Relaxed structures from a DFT study of a Si vacancy near the interface of SiO2 on 4H-SiC(1-100)

They can include metastable forms and reference structures, such as a clean host or a free molecule. Learned potentials proposed many of the starting structures, and made any amorphous part.

A periodic cell (C80H4O69Si111, charge -1, net moment 1 μB), relaxed in r2SCAN:
264
Lattice="12.3112 0 0 0 10.0772 0 -0.1149 0.7693 25.09" pbc="T T T"
Si 7.637 5.156 0.21
Si 4.54 5.294 0.195
C 7.767 7.058 0.234
C 4.632 7.205 0.191
H 3.082 10.037 0.207
Si 10.771 5.057 0.294
Si 1.494 5.298 0.339
C 1.518 7.187 0.271
C 10.755 7.023 0.399
Si 9.776 2.769 0.637
Si 12.273 2.672 1.1
Si 3.035 2.777 1.138
C 9.131 4.515 1.099
C 6.068 4.602 1.076
Si 6.202 7.758 1.106
Si 6.073 2.757 1.247
C 0.027 4.562 1.189
C 3.054 4.676 1.196
Si 9.224 7.726 1.234
Si 12.282 7.742 1.207
Si 3.077 7.768 1.16
C 3.099 9.636 1.229
C 12.231 9.609 1.248
C 6.388 9.648 1.34
C 9.037 9.626 1.391
C 1.541 2.093 2.024
C 4.548 2.103 2.043
Si 1.514 0.206 2.059
Si 4.667 0.204 2.075
C 10.802 2.024 2.075
Si 10.697 0.164 2.16
O 7.352 2.337 2.219
C 7.704 9.723 2.165
Si 6.107 5.218 2.895
Si 9.175 5.155 2.878
Si 12.288 5.193 2.942
C 3.058 7.132 2.942
C 6.141 7.097 2.891
Si 3.044 5.243 2.958
C 9.214 7.054 2.972
C 12.29 7.09 2.971
C 7.67 9.589 3.7
Si 1.502 2.696 3.801
Si 4.553 2.703 3.823
Si 7.605 2.726 3.812
Si 10.73 2.682 3.781
C 4.581 4.592 3.825
C 7.64 4.587 3.814
C 10.727 4.565 3.802
Si 1.511 7.742 3.835
Si 4.603 7.741 3.804
Si 7.674 7.692 3.81
Si 10.746 7.702 3.848
C 1.508 9.629 3.839
C 4.595 9.629 3.833
C 1.512 4.586 3.851
C 10.746 9.588 3.895
Si 3.046 0.179 4.71
Si 6.148 0.172 4.661
Si 9.183 0.163 4.673
Si 12.281 0.173 4.729
C 3.029 2.072 4.715
C 6.104 2.067 4.696
C 9.161 2.065 4.651
C 12.267 2.068 4.704
Si 1.501 5.212 5.616
Si 4.583 5.216 5.593
Si 7.658 5.211 5.585
Si 10.73 5.201 5.579
C 1.511 7.108 5.622
C 4.594 7.112 5.592
C 7.665 7.1 5.603
C 10.744 7.09 5.624
Si 3.031 2.694 6.475
Si 6.118 2.689 6.457
Si 9.189 2.688 6.451
Si 12.266 2.693 6.467
C 3.046 4.585 6.507
C 6.116 4.578 6.472
C 9.199 4.575 6.478
C 12.262 4.581 6.498
Si 3.054 7.731 6.49
Si 6.135 7.733 6.472
Si 9.203 7.729 6.483
Si 12.276 7.727 6.505
C 3.045 9.619 6.49
C 6.146 9.619 6.455
C 9.191 9.62 6.472
C 12.28 9.615 6.507
C 4.582 2.066 7.331
C 7.658 2.066 7.349
Si 4.595 10.248 7.339
C 1.484 2.067 7.363
C 10.732 2.074 7.375
Si 1.501 10.25 7.378
Si 7.669 10.25 7.357
Si 10.737 10.252 7.372
Si 6.118 5.213 8.233
C 6.14 7.107 8.25
Si 3.048 5.212 8.285
Si 9.204 5.214 8.252
Si 12.255 5.213 8.275
C 3.057 7.107 8.282
C 9.205 7.109 8.269
C 12.27 7.106 8.296
Si 1.478 2.687 9.124
Si 4.588 2.694 9.078
Si 7.66 2.696 9.113
C 7.652 4.584 9.099
Si 4.619 7.722 9.144
C 4.598 9.606 9.117
C 7.676 9.623 9.141
Si 10.739 2.7 9.168
C 1.482 4.577 9.155
C 4.604 4.583 9.174
C 10.721 4.592 9.209
Si 1.508 7.732 9.157
Si 7.672 7.737 9.15
Si 10.724 7.737 9.18
C 1.497 9.618 9.162
C 10.745 9.627 9.166
C 3.046 2.038 9.915
C 6.106 2.061 9.96
C 9.19 2.069 10.02
Si 3.059 10.217 10.002
Si 6.127 10.254 9.99
Si 9.21 10.263 10.04
C -0.027 2.087 10.104
Si -0.033 10.26 10.076
Si 7.644 5.226 10.842
Si 1.477 5.226 10.918
C 1.513 7.117 10.941
C 4.661 7.105 10.937
C 7.676 7.124 10.943
Si 4.643 5.211 10.981
Si 10.713 5.247 11.013
C 10.706 7.141 10.997
Si 3.031 2.691 11.609
Si 6.064 2.669 11.71
C 3.028 4.58 11.749
Si 9.204 2.678 11.788
C 9.117 4.554 11.774
Si 3.106 7.689 11.778
Si -0.037 7.754 11.813
Si 6.17 7.794 11.835
C 3.072 9.56 11.792
C 6.134 9.668 11.763
C 9.216 9.685 11.838
Si -0.023 2.745 11.921
C 6.203 4.542 11.86
C -0.053 4.64 11.931
Si 9.171 7.808 11.879
C -0.027 9.617 11.881
C 1.606 2.041 12.646
C 4.511 2.083 12.591
C 7.599 2.111 12.63
C 10.728 2.08 12.716
Si 1.563 10.213 12.68
Si 4.588 10.269 12.651
Si 7.645 10.323 12.67
Si 10.756 10.284 12.79
O 8.696 4.938 13.149
O 3.275 6.92 13.238
O 12.231 7.096 13.319
Si 7.152 4.442 13.52
Si 2.983 5.328 13.452
O 6.379 7.495 13.47
O 8.97 7.56 13.518
Si 0.074 5.497 13.617
H 10.658 2.473 13.74
O 7.308 2.829 13.887
O 2.117 2.51 13.951
Si 3.761 2.768 14.122
H 4.621 9.815 14.057
O 1.556 5.239 14.198
O 1.716 9.707 14.213
O 7.607 9.723 14.191
O 3.999 4.397 14.327
Si 7.652 8.094 14.343
O 10.819 9.829 14.369
O 11.38 5.081 14.811
O 6.647 5.122 14.863
O 4.2 2.081 15.492
Si 1.758 9.005 15.663
O 2.789 7.747 15.752
O 7.648 7.831 15.942
Si 11.186 9.423 15.899
O 0.234 8.53 15.973
Si 11.332 4.696 16.382
Si 6.111 5.173 16.382
O 11.005 3.113 16.49
O 5.078 6.424 16.453
O 9.955 8.688 16.613
O 2.283 10.118 16.734
O 11.516 0.634 16.801
Si 3.99 7.54 16.837
Si 4.194 2.853 16.916
O 5.485 3.798 16.96
O 2.951 3.874 17.086
O 0.448 4.945 17.147
O 10.124 5.487 17.09
O 4.623 9.043 17.091
O 7.423 5.285 17.27
Si 8.503 8.374 17.252
Si 11.696 2.045 17.493
O 0.937 2.439 17.722
Si 3.583 10.167 17.714
Si 1.535 3.943 17.847
O 4.17 1.589 17.936
Si 8.799 5.556 18.021
O 7.789 9.669 17.973
O 3.266 7.117 18.229
O 8.667 7.164 18.355
O 11.042 2.142 18.957
O 8.904 4.386 19.152
O 3.167 9.616 19.18
O 1.828 4.349 19.38
Si 8.033 10.231 19.517
Si 3.328 8.041 19.566
O 9.602 9.803 19.643
O 7.91 1.817 19.796
O 4.808 7.825 20.16
Si 8.568 3.287 20.336
O 11.688 8.187 20.425
O 2.074 7.634 20.466
O 7.013 9.351 20.474
Si 11.288 2.19 20.563
Si 10.661 9.407 20.802
Si 1.229 4.358 20.888
O 0.224 3.099 21.018
O 11.524 0.678 21.094
O 9.92 2.847 21.116
O 0.398 5.749 21.056
Si 0.618 7.356 21.108
Si 6.092 8.125 21.096
O 6.881 6.716 21.277
O 7.782 4.233 21.429
O 2.463 4.171 21.951
O 9.648 9.047 21.992
Si 7.782 5.696 22.183
O 9.206 6.5 22.347
O 5.467 8.473 22.533
O 0.692 7.859 22.62
Si 9.35 7.95 23.116
O 2.957 9.078 23.197
Si 2.77 4.524 23.511
O 7.303 5.467 23.722
Si 1.422 8.798 23.696
Si 4.499 8.993 23.699
O 0.68 10.253 23.688
O 4.111 5.455 23.76
O 1.478 5.419 23.926
H 10.797 5.688 23.928
O 7.955 8.277 23.929
O 7.731 1.074 23.974
O 5.055 10.523 23.958
O 10.426 0.973 24.139
O 10.63 8.174 24.08
Si 11.986 1.021 24.641
O 2.928 3.272 24.571
Si 6.292 1.148 24.737
O 0.106 2.588 24.763
Si 9.038 1.396 24.916
O 6.069 2.76 24.905

A periodic cell (C80H4O69Si111, charge +2), relaxed in r2SCAN:
264
Lattice="12.3112 0 0 0 10.0772 0 -0.1149 0.7693 25.09" pbc="T T T"
Si 7.627 5.147 0.154
Si 4.524 5.289 0.177
C 7.768 7.049 0.215
C 4.625 7.209 0.181
H 3.078 10.036 0.201
Si 10.766 5.133 0.318
Si 1.49 5.293 0.316
C 1.502 7.19 0.257
C 10.74 7.05 0.369
Si 9.187 2.592 1.129
Si 3.038 2.781 1.113
C 9.156 4.462 1.062
C 6.083 4.596 1.068
Si 6.19 7.711 1.09
Si -0.002 2.656 1.169
Si 6.063 2.768 1.193
C 12.301 4.536 1.178
C 3.046 4.673 1.194
Si 9.202 7.693 1.231
Si 3.065 7.763 1.153
Si 12.291 7.751 1.202
C 3.094 9.634 1.223
C 12.216 9.628 1.236
C 6.418 9.657 1.346
C 8.994 9.642 1.401
C 1.542 2.081 2.036
C 4.587 2.088 2.03
Si 1.516 0.187 2.071
Si 4.651 0.185 2.087
C 10.714 2.044 2.066
O 7.601 2.36 2.101
Si 10.705 0.146 2.175
C 7.691 9.734 2.163
Si 6.101 5.207 2.899
Si 9.203 5.151 2.899
C 3.06 7.126 2.931
C 6.148 7.09 2.873
Si 3.046 5.239 2.96
Si 12.293 5.187 2.955
C 9.221 7.047 2.956
C 12.294 7.083 2.952
C 7.675 9.614 3.645
Si 1.52 2.696 3.827
Si 4.564 2.702 3.823
Si 10.751 2.684 3.83
C 1.516 4.582 3.846
C 4.588 4.585 3.815
C 7.652 4.582 3.792
C 10.735 4.561 3.809
Si 7.673 7.646 3.808
Si 1.52 7.731 3.844
Si 4.594 7.729 3.811
C 1.511 9.619 3.834
C 4.592 9.617 3.826
Si 7.655 2.733 3.862
Si 10.766 7.692 3.859
C 10.757 9.582 3.889
C 6.137 2.055 4.646
Si 9.212 0.148 4.693
Si -0.013 0.163 4.748
Si 3.046 0.169 4.724
Si 6.13 0.156 4.665
C 3.049 2.064 4.705
C 9.184 2.05 4.665
C 12.282 2.06 4.702
Si 1.509 5.212 5.628
Si 4.587 5.213 5.602
Si 7.667 5.213 5.598
Si 10.743 5.203 5.605
C 1.516 7.105 5.614
C 4.601 7.106 5.581
C 7.673 7.113 5.583
C 10.752 7.09 5.616
C 6.156 9.619 6.438
Si 3.043 2.693 6.485
Si 6.137 2.689 6.462
Si 9.204 2.688 6.49
Si 12.279 2.692 6.489
C 3.055 4.581 6.498
C 6.129 4.576 6.455
C 9.206 4.576 6.473
C 12.271 4.578 6.495
Si -0.024 7.724 6.52
Si 3.059 7.727 6.501
Si 6.134 7.732 6.48
Si 9.217 7.728 6.497
C -0.024 9.612 6.505
C 3.052 9.615 6.484
C 9.197 9.616 6.464
C 4.6 2.063 7.312
C 7.668 2.064 7.344
Si 4.601 10.246 7.347
C 1.498 2.064 7.356
C 10.745 2.071 7.377
Si 1.511 10.247 7.393
Si 7.676 10.248 7.369
Si 10.749 10.251 7.389
Si 6.126 5.212 8.242
C 6.15 7.105 8.237
Si 3.056 5.21 8.295
Si 9.212 5.214 8.272
Si 12.265 5.212 8.292
C -0.034 7.104 8.292
C 3.065 7.104 8.274
C 9.213 7.108 8.261
Si 1.489 2.686 9.136
Si 4.601 2.693 9.084
Si 7.667 2.697 9.13
C 7.659 4.583 9.094
Si 4.627 7.72 9.149
C 4.608 9.605 9.107
C 7.684 9.622 9.133
Si 10.751 2.701 9.189
C 1.492 4.575 9.151
C 4.613 4.582 9.163
C 10.729 4.592 9.207
Si 1.517 7.73 9.167
Si 7.679 7.737 9.158
Si 10.733 7.736 9.191
C 1.506 9.617 9.158
C 10.752 9.625 9.162
C 3.059 2.037 9.907
C 6.115 2.06 9.956
C 9.198 2.068 10.018
Si 3.068 10.216 10.011
Si 6.134 10.253 9.998
C -0.016 2.086 10.102
Si -0.023 10.259 10.087
Si 9.218 10.262 10.05
Si 1.486 5.225 10.928
Si 7.649 5.226 10.852
C 1.522 7.116 10.936
C 4.669 7.104 10.927
C 7.684 7.124 10.934
Si 4.652 5.211 10.99
Si 10.722 5.248 11.027
C 10.713 7.141 10.992
Si 3.042 2.691 11.615
Si 6.07 2.668 11.72
C 3.038 4.579 11.744
Si 9.213 2.677 11.8
C 9.124 4.553 11.774
Si 3.115 7.689 11.781
Si -0.028 7.756 11.816
Si 6.177 7.794 11.837
C 3.081 9.56 11.788
C 6.142 9.666 11.758
C 9.223 9.685 11.835
Si -0.013 2.746 11.933
C 6.21 4.541 11.857
C -0.042 4.641 11.928
Si 9.177 7.809 11.883
C -0.02 9.618 11.877
C 1.615 2.039 12.645
C 4.519 2.08 12.59
C 7.607 2.109 12.631
C 10.736 2.08 12.715
Si 1.571 10.212 12.688
Si 4.596 10.267 12.657
Si 7.651 10.321 12.676
Si 10.764 10.284 12.797
O 8.7 4.939 13.142
O 3.29 6.919 13.232
O 12.238 7.097 13.314
Si 7.159 4.444 13.532
Si 2.994 5.328 13.46
O 6.385 7.487 13.46
O 8.972 7.555 13.511
Si 0.081 5.499 13.623
H 10.665 2.472 13.74
O 2.126 2.515 13.942
O 7.31 2.828 13.882
Si 3.77 2.765 14.131
H 4.632 9.805 14.059
O 1.565 5.24 14.195
O 1.725 9.697 14.211
O 7.61 9.714 14.188
O 4.013 4.394 14.321
Si 7.654 8.085 14.344
O 10.823 9.823 14.364
O 11.374 5.075 14.796
O 6.656 5.127 14.868
O 4.205 2.073 15.495
Si 1.758 8.999 15.668
O 2.787 7.74 15.754
O 7.644 7.819 15.938
Si 11.185 9.421 15.9
O 0.232 8.528 15.968
Si 11.325 4.7 16.371
Si 6.109 5.171 16.389
O 10.994 3.119 16.486
O 5.074 6.418 16.454
O 9.948 8.691 16.606
O 2.28 10.116 16.735
O 11.512 0.634 16.799
Si 3.988 7.534 16.839
Si 4.199 2.848 16.921
O 5.49 3.791 16.959
O 2.954 3.871 17.081
O 0.447 4.951 17.124
O 10.122 5.5 17.076
O 4.62 9.036 17.104
Si 8.499 8.374 17.242
O 7.417 5.287 17.283
Si 11.69 2.049 17.48
O 0.928 2.445 17.722
Si 3.581 10.168 17.714
Si 1.531 3.948 17.821
O 4.17 1.586 17.942
Si 8.802 5.57 18.008
O 7.776 9.672 17.956
O 3.264 7.109 18.236
O 8.666 7.174 18.357
O 11.032 2.142 18.951
O 8.919 4.409 19.157
O 3.161 9.617 19.185
O 1.804 4.368 19.362
Si 8.019 10.251 19.482
Si 3.317 8.045 19.557
O 9.586 9.82 19.634
O 7.902 1.832 19.774
O 4.785 7.823 20.195
Si 8.573 3.29 20.302
O 11.67 8.191 20.416
Si 11.279 2.197 20.547
O 2.071 7.644 20.484
O 7.004 9.378 20.467
Si 10.656 9.424 20.768
Si 1.208 4.364 20.856
O 0.207 3.107 21.031
O 11.512 0.686 21.106
O 9.907 2.844 21.118
O 0.39 5.758 21.081
Si 0.606 7.365 21.085
Si 6.092 8.151 21.067
O 6.907 6.755 21.283
O 7.782 4.231 21.422
O 2.45 4.167 21.932
O 9.647 9.061 21.985
Si 7.78 5.692 22.139
O 9.211 6.479 22.397
O 5.498 8.498 22.542
O 0.656 7.891 22.61
Si 9.348 7.956 23.077
O 2.94 9.091 23.202
Si 2.753 4.515 23.471
O 7.279 5.461 23.697
Si 1.397 8.822 23.666
Si 4.485 8.988 23.663
O 0.675 10.304 23.711
O 4.099 5.442 23.761
O 7.707 1.033 23.92
O 1.464 5.409 23.92
O 7.98 8.306 23.949
H 10.743 5.52 23.99
O 5.012 10.525 23.989
O 10.636 8.172 24.063
O 10.387 1.015 24.151
Si 11.959 1.061 24.632
O 2.903 3.267 24.561
Si 6.281 1.119 24.695
O -0.073 2.677 24.782
Si 8.982 1.351 24.871
O 6.119 2.74 24.892

A periodic cell (C80H4O69Si111), relaxed in r2SCAN:
264
Lattice="12.3112 0 0 0 10.0772 0 -0.1149 0.7693 25.09" pbc="T T T"
Si 7.631 5.166 0.178
Si 4.531 5.303 0.184
C 7.766 7.058 0.209
C 4.627 7.196 0.181
H 3.079 10.036 0.201
Si 10.761 5.137 0.335
Si 1.488 5.3 0.327
C 1.498 7.195 0.265
C 10.727 7.027 0.395
Si 9.183 2.592 1.132
Si 3.041 2.783 1.132
C 9.155 4.466 1.081
C 6.082 4.601 1.074
Si 6.22 7.775 1.12
Si -0.006 2.658 1.184
Si 6.065 2.77 1.195
C -0.006 4.535 1.186
C 3.045 4.676 1.196
Si 12.27 7.75 1.202
Si 3.079 7.764 1.152
C 3.096 9.637 1.224
C 12.214 9.632 1.235
Si 9.173 7.749 1.25
C 6.359 9.64 1.322
C 9.061 9.615 1.368
C 1.542 2.08 2.046
C 4.583 2.1 2.039
Si 1.516 0.183 2.064
Si 4.68 0.184 2.066
C 10.719 2.057 2.079
O 7.589 2.369 2.105
Si 10.681 0.149 2.157
C 7.699 9.489 2.153
Si 6.103 5.225 2.903
Si 9.199 5.171 2.907
C 3.057 7.133 2.936
C 6.125 7.086 2.888
Si 3.049 5.248 2.961
Si 12.29 5.196 2.959
C 9.233 7.042 2.966
C 12.293 7.091 2.959
Si 7.672 7.731 3.749
C 7.677 9.591 3.725
Si 1.519 2.698 3.829
Si 4.565 2.709 3.822
Si 10.747 2.694 3.831
C 1.516 4.586 3.85
C 4.584 4.589 3.821
C 7.65 4.582 3.799
C 10.739 4.567 3.818
Si 1.518 7.737 3.836
Si 4.607 7.737 3.803
Si 10.749 7.699 3.849
C 1.51 9.625 3.836
C 4.604 9.628 3.827
Si 7.651 2.734 3.852
C 10.744 9.594 3.89
Si 3.058 0.172 4.71
Si 6.17 0.16 4.658
Si 9.172 0.152 4.686
Si 12.286 0.166 4.735
C 3.047 2.068 4.711
C 6.129 2.067 4.653
C 9.187 2.064 4.669
C 12.282 2.065 4.709
Si 1.509 5.216 5.624
Si 4.59 5.22 5.595
Si 7.667 5.226 5.59
Si 10.74 5.21 5.599
C 1.516 7.109 5.618
C 4.599 7.112 5.587
C 7.673 7.097 5.578
C 10.752 7.096 5.621
Si 6.135 2.691 6.449
Si 3.044 2.694 6.479
Si 9.204 2.69 6.476
Si 12.277 2.694 6.483
C 3.054 4.584 6.503
C 6.126 4.576 6.461
C 9.207 4.575 6.478
C 12.271 4.582 6.5
Si -0.029 7.728 6.51
Si 3.063 7.731 6.492
Si 6.151 7.73 6.461
Si 9.2 7.726 6.478
C -0.025 9.616 6.505
C 3.051 9.619 6.485
C 6.153 9.62 6.45
C 9.2 9.618 6.475
C 4.599 2.064 7.316
C 7.667 2.065 7.345
Si 4.605 10.243 7.337
C 1.497 2.067 7.36
C 10.744 2.072 7.38
Si 1.51 10.249 7.38
Si 7.675 10.247 7.359
Si 10.743 10.248 7.379
Si 6.127 5.215 8.231
C 6.149 7.107 8.24
Si 3.056 5.213 8.287
Si 9.21 5.217 8.259
Si 12.264 5.215 8.284
C -0.034 7.107 8.295
C 3.064 7.107 8.278
C 9.213 7.111 8.264
Si 1.489 2.688 9.128
Si 4.601 2.694 9.074
Si 7.667 2.697 9.117
C 7.659 4.584 9.095
Si 4.628 7.722 9.14
Si 7.678 7.737 9.149
C 4.606 9.607 9.112
C 7.683 9.623 9.138
Si 10.749 2.702 9.178
C 1.491 4.577 9.153
C 4.613 4.583 9.166
C 10.728 4.593 9.209
Si 1.516 7.732 9.159
Si 10.73 7.738 9.182
C 1.505 9.619 9.159
C 10.754 9.627 9.166
C 3.058 2.038 9.909
C 6.114 2.061 9.956
C 9.197 2.069 10.018
Si 3.068 10.217 10.003
Si 6.134 10.253 9.99
Si 9.217 10.263 10.043
C -0.016 2.088 10.103
Si -0.025 10.26 10.079
Si 7.65 5.227 10.843
Si 1.486 5.227 10.921
C 1.521 7.117 10.938
C 4.668 7.105 10.93
C 7.684 7.125 10.938
Si 4.652 5.212 10.98
Si 10.72 5.249 11.018
C 10.713 7.142 10.995
Si 3.041 2.691 11.608
Si 6.071 2.669 11.71
C 3.037 4.58 11.745
Si 9.211 2.679 11.791
C 9.124 4.555 11.774
Si 3.114 7.69 11.777
Si -0.029 7.755 11.812
Si 6.177 7.794 11.833
C 3.079 9.561 11.79
C 6.141 9.668 11.76
C 9.223 9.686 11.836
Si -0.015 2.746 11.924
C 6.21 4.542 11.856
C -0.044 4.641 11.929
Si 9.177 7.809 11.878
C -0.02 9.618 11.88
C 1.614 2.041 12.643
C 4.519 2.082 12.59
C 7.606 2.111 12.629
C 10.736 2.081 12.714
Si 1.57 10.214 12.681
Si 4.595 10.269 12.651
Si 7.651 10.323 12.671
Si 10.762 10.285 12.79
O 8.7 4.939 13.146
O 3.286 6.92 13.234
O 12.239 7.099 13.317
Si 7.156 4.443 13.521
Si 2.992 5.328 13.452
O 6.385 7.492 13.464
O 8.975 7.559 13.514
Si 0.082 5.5 13.616
H 10.666 2.473 13.738
O 2.124 2.513 13.945
O 7.311 2.83 13.884
Si 3.768 2.768 14.123
H 4.629 9.812 14.056
O 1.565 5.24 14.196
O 1.722 9.707 14.213
O 7.611 9.721 14.189
O 4.008 4.396 14.325
Si 7.656 8.091 14.34
O 10.822 9.828 14.366
O 11.382 5.082 14.803
O 6.649 5.124 14.861
O 4.202 2.079 15.493
Si 1.759 9.005 15.664
O 2.789 7.745 15.75
O 7.648 7.827 15.938
Si 11.187 9.425 15.898
O 0.234 8.531 15.97
Si 11.332 4.701 16.375
Si 6.11 5.173 16.382
O 11.005 3.118 16.485
O 5.076 6.422 16.455
O 9.953 8.694 16.611
O 2.282 10.116 16.737
O 11.517 0.637 16.798
Si 3.987 7.537 16.837
Si 4.197 2.852 16.919
O 5.488 3.796 16.96
O 2.954 3.874 17.091
O 0.45 4.95 17.138
O 10.127 5.494 17.083
O 4.622 9.039 17.097
Si 8.501 8.375 17.246
O 7.424 5.286 17.268
Si 11.695 2.05 17.485
O 0.934 2.445 17.725
Si 3.584 10.167 17.715
Si 1.534 3.948 17.84
O 4.171 1.588 17.938
Si 8.802 5.562 18.011
O 7.781 9.668 17.966
O 3.257 7.116 18.229
O 8.668 7.168 18.353
O 11.036 2.146 18.951
O 8.909 4.394 19.149
O 3.169 9.616 19.184
O 1.813 4.364 19.376
Si 8.025 10.239 19.502
Si 3.329 8.041 19.562
O 9.596 9.814 19.634
O 7.904 1.824 19.783
O 4.811 7.815 20.155
Si 8.567 3.289 20.318
O 11.69 8.194 20.404
O 2.084 7.639 20.484
O 7.009 9.363 20.473
Si 11.281 2.195 20.552
Si 10.663 9.414 20.779
Si 1.216 4.367 20.878
O 0.209 3.111 21.023
O 11.521 0.683 21.092
O 9.911 2.846 21.113
O 0.399 5.764 21.078
Si 0.617 7.373 21.101
Si 6.09 8.136 21.086
O 6.899 6.738 21.284
O 7.781 4.234 21.421
O 2.449 4.163 21.948
O 9.655 9.044 21.978
Si 7.788 5.695 22.164
O 9.223 6.479 22.366
O 5.452 8.478 22.524
O 0.66 7.907 22.612
Si 9.341 7.951 23.092
O 2.935 9.101 23.205
Si 2.756 4.516 23.499
O 7.302 5.455 23.71
Si 1.399 8.834 23.689
Si 4.483 8.99 23.689
O 0.667 10.31 23.707
O 4.107 5.426 23.765
O 1.467 5.42 23.921
O 7.942 8.261 23.9
O 5.021 10.531 23.944
O 7.703 1.042 23.967
H 10.737 5.493 24.013
O 10.392 1.054 24.102
O 10.613 8.177 24.076
Si 11.945 1.067 24.636
O 2.89 3.263 24.574
Si 6.26 1.125 24.733
O -0.064 2.682 24.793
Si 9 1.335 24.906
O 6.096 2.763 24.878
